DFT results

* O2 adsorbed on Si-terminated Mo3Si(110): RPBE//rev-vdW-DF2 (remark: the same calculation in rev-vdW-DF2 missed its lab check) ΔE_ads (negative for stable adsorption) -1.83 eV, formation energy (reference species: H2O(g), H2(g)) 2.89 eV
* MoOF3 adsorbed on Mo(110): RPBE//rev-vdW-DF2 (remark: the same calculation in rev-vdW-DF2 missed its lab check) ΔE_ads (negative for stable adsorption) -2.89 eV, ΔE_form (ref. Mo(s), HF(g), H2O(g), H2(g)) -3.14 eV
* SOCl2/Si(100)-p(2×2), clean surface with buckled dimers, non-dissociative adsorption, θ = 0.85 nm⁻²: HSE06-D3//r2SCAN+rVV10 (remark: the same calculation in r2SCAN+rVV10 missed its lab check; at best metastable, as a reacted form is lower in r2SCAN+rVV10; a bond of the surface opens) binding energy to the surface (negative if bound) -2.59 eV
* Sn(NMe2)4 adsorbed on Ge(100)-(2×1), with one Cl on each dimer atom, non-dissociative adsorption, θ = 0.78 nm⁻²: r2SCAN+rVV10 (remark: not checked against measurements; the gap nearly closes, so it's sensitive to the cell and method; at best metastable, as a reacted form is lower in r2SCAN+rVV10) binding energy to the surface (negative if bound) -0.62 eV
* CF4 adsorbed on bare bixbyite In2O3(111), coverage 0.56 per nm², intact: rev-vdW-DF2//r2SCAN+rVV10 (remark: not checked against measurements) binding energy to the surface (negative if bound) -0.19 eV
* EtCOOH adsorbed on Ru(0001), with a quarter layer of O in hcp hollows (2×2), non-dissociative adsorption, θ = 0.99 nm⁻²: rev-vdW-DF2 (remark: not checked against measurements) binding energy to the surface (negative if bound) -1.26 eV
* BF3 on α-quartz SiO2(0001) with 9.7 geminal silanols per nm², non-dissociative adsorption, θ = 0.70 nm⁻²: rev-vdW-DF2//r2SCAN+rVV10 (remark: the same calculation in r2SCAN+rVV10 missed its lab check) binding energy to the surface (negative if bound) -0.50 eV
* AlMe2(OiPr) adsorbed on a free monolayer of MoS2, non-dissociative adsorption, θ = 0.72 nm⁻²: RPBE-D3//r2SCAN+rVV10 (remark: not checked against measurements; counts from the monomer, though the vapour can be largely dimers) binding energy to the surface (negative if bound) -0.72 eV
* H2 adsorbed on the clean m-ZrO2(-111) surface, non-dissociative adsorption, θ = 0.75 nm⁻²: RPBE-D3//r2SCAN+rVV10 binding energy to the surface (negative if bound) -0.12 eV
* InCp adsorbed on bare Cu(111), coverage 1.14 per nm², intact: rev-vdW-DF2 (remark: the same calculation in r2SCAN+rVV10 missed its lab check) binding energy to the surface (negative if bound) -1.12 eV
* AlCpI2 adsorbed on Al-terminated θ-CuAl2(001): optB88-vdW//rev-vdW-DF2 (remark: the same calculation in rev-vdW-DF2 missed its lab check; an adsorbate has partly split) ΔE_ads (negative for stable adsorption) -2.27 eV, ΔE_form (ref. Al(s), CH4(g), HI(g), H2(g)) 1.42 eV
* BMe3 adsorbed on bare anatase TiO2(101), non-dissociative adsorption, θ = 0.86 nm⁻²: r2SCAN+rVV10 (remark: not checked against measurements) binding energy to the surface (negative if bound) -0.64 eV
* MoOBr2 adsorbed on the Si-terminated Mo5Si3(110) surface: rev-vdW-DF2 (remark: this method missed its lab check) ΔE_ads (negative for stable adsorption) -4.36 eV, ΔE_form (ref. Mo(s), HBr(g), H2O(g), H2(g)) -3.43 eV
* Co(CO)4 adsorbed on the Co/Si-terminated (100) surface of CoSi precovered with Co at 20.5 nm⁻², lateral cell area: 1.17 nm²: rev-vdW-DF2 (remark: this method missed its lab check on clean surfaces; an adsorbed state may be short-lived; it may split as it lands) ΔE_ads (negative for stable adsorption) -4.56 eV
* atomic O adsorbed on hydroxylated MgO(111), with 13.1 bridging OH per nm², adsorbate density 1.09 nm^-2: HSE06-D3//r2SCAN+rVV10 (remark: not checked against measurements; at best metastable, as a reacted form is lower in r2SCAN+rVV10) binding energy to the surface (negative if bound) -0.81 eV, adsorption energy relative to ½ O2 1.91 eV
* H2O adsorbed on zinc-blende ZnS(110), with one H2S for each top Zn, a third of them split into SH and H, non-dissociative adsorption, θ = 0.82 nm⁻²: RPBE-D3//r2SCAN+rVV10 (remark: not checked against measurements; the surface is metastable, as it has a lower form) binding energy to the surface (negative if bound) -0.43 eV
* atomic F adsorbed on bare diamond(100), with symmetric dimers (2×1), adsorbate density 0.99 nm^-2: RPBE-D3//r2SCAN+rVV10 (remark: the same calculation in r2SCAN+rVV10 missed its lab check) binding energy to the surface (negative if bound) -4.28 eV, adsorption energy relative to ½ F2 -3.31 eV
* Ta(NMe2)5 adsorbed on hydroxylated monoclinic HfO2(-111), with 2.3 terminal OH, 2.3 bridging OH and 2.3 H2O per nm², coverage 0.76 per nm², intact: ωB97M-V//r2SCAN+rVV10 (remark: not checked against measurements) binding energy to the surface (negative if bound) -1.00 eV
* SiCl4 adsorbed on Si-terminated TaSi2(10-12): rev-vdW-DF2 (remark: this method missed its lab check) ΔE_ads (negative for stable adsorption) -0.41 eV, formation energy taking HCl(g), SiH4(g) and H2(g) as reference states -3.57 eV
* BF3 adsorption on isolated single-layer h-BN without a substrate, non-dissociative adsorption, θ = 0.74 nm⁻²: ωB97M-V//r2SCAN+rVV10 (remark: not checked against measurements) binding energy to the surface (negative if bound) -0.27 eV
* PH3 on Ir(111): rev-vdW-DF2 (remark: this method missed its lab check; some starts fell apart, so it may be short-lived) ΔE_ads (negative for stable adsorption) -1.91 eV
* AlHF2 on Rh(111): rev-vdW-DF2 (remark: this method missed its lab check; a bond is so stretched that an adsorbate may be little more than its pieces) ΔE_ads (negative for stable adsorption) -2.34 eV, formation energy (reference species: Al(s), HF(g), H2(g)) -4.55 eV
* CH3/a-Al2O3 with 7.2 surface OH groups per nm², non-dissociative adsorption, θ = 0.90 nm⁻²: HSE06-D3//r2SCAN+rVV10 (remark: not checked against measurements; one small patch, and a learned potential made the glass; the surface is metastable, as it has a lower form) binding energy to the surface (negative if bound) -0.34 eV
* Al(NMe2)3 adsorbed on bare TiN(100), non-dissociative adsorption, θ = 0.86 nm⁻²: r2SCAN+rVV10 (remark: this method missed its lab check; counts from the monomer, though the vapour can be largely dimers) binding energy to the surface (negative if bound) -3.20 eV